Simulation summary

tetragonal rutile tin dioxide, interstitial cobalt (Co(i)) diffusion, path: the lowest for long-range travel along one line, charge +3
functional: hybrid DFT (HSE06)
remark: a change of spin could lower the barrier; not checked against measurements
diffusion energy barrier: 0.84 eV
migration volume ΔV_m = ∂E_m/∂P: 4.5 Å3

gallium phosphide, substitutional manganese on the gallium site (Mn(Ga))
functional: r2SCAN with HSE06 band edges
remark: a further charge may be stable; this method missed its lab check
q_max (stable charge states): 0.00 e
lowest charge state that is stable: -1 e